Within r²SCAN, interstitial N at the Σ11 (113)[1-10] symmetric tilt grain boundary in L12 Al3Sc (0.9 solute atoms per nm²) (remark: not checked against measurements) is found to have an E_seg at the most stable site vs. the same site type in bulk Al3Sc (negative if bound) of -0.69 eV.